{"formula": "hydrogenated amorphous silicon carbonitride (a-SiCN:H, 39 at.% H, Si36N22C28H54 cell)", "case": "one HCl molecule, energetically preferred site in one glass model, centered 2.27 Å from the nearest atom of the unperturbed network, closest approach H–C at 2.06 Å, guest at rest", "xc": "r2SCAN+rVV10", "remark": "the glass is a bond-switching model; for the intact gas, which may also react with the glass", "highest harmonic frequency from the guest-only partial Hessian [cm-1]": 2280, "2nd highest harmonic eigenfrequency of the guest with the glass immobilised [cm-1]": 660, "3rd highest harmonic eigenfrequency of the guest with the glass immobilised [cm-1]": 530, "4th largest harmonic wavenumber of the guest species with the host immobilized [cm-1]": 120, "5th largest harmonic wavenumber of the guest species with the host immobilized [cm-1]": 90, "6th largest harmonic wavenumber of the guest species with the host immobilized [cm-1]": 60}
{"formula": "antipolar orthorhombic (Pbca) ZrO2 with Bi on 12.5% of the cation sites and compensating vacancies on 3.12% of the O sites", "case": "stress-free, one quasi-random Zr28Bi4O62 cell", "xc": "DFT (LDA)", "remark": "not checked against measurements", "relative energy with respect to the ferroelectric Pca2_1 phase [meV per formula unit]": -3.6}
{"formula": "a-HfO2 (6.7 OH/nm²)", "case": "tetrakis(dimethylamido)hafnium adsorbed on a full inhibitor layer of methanesulfonic acid (bound by MeSO3H + OH* → CH3SO3* + H2O; 4.2 per nm²), less one molecule per cell,, A = 1.19 nm², P = 10 Pa", "xc": "transition-state theory on optB88-vdW//r2SCAN+rVV10", "remark": "not checked against measurements; one patch of a glass that a learned potential made; the reference layer relaxed to a lower form; with estimated vibrations", "lg θeq for molecular adsorption at 250 °C, with no reactions considered": -5.4}
{"formula": "intermetallic Mg3Pt2Al", "sg": "Fd-3m", "xc": "DFT (r2SCAN)", "lattice parameter a [Å]": 11.811, "experiment": "a = 11.802 Å (ordered NiTi2 type)"}